When Li2Sc2SiS6 (#9) is calculated with r2SCAN, the elastic Debye temperature is 304.0 K.